DFT results

CuHg$_{2}$AlS$_{4}$ in I$\bar{4}$; r2SCAN; average on-site force constant of Cu 60 N/m; average on-site force constant of Hg 66 N/m; average on-site force constant of Al 191 N/m; average on-site force constant of S 139 N/m
Heusler GdAg$_{2}$In; r2SCAN; average on-site force constant of Gd 110 N/m; average on-site force constant of Ag 50 N/m; average on-site force constant of In 68 N/m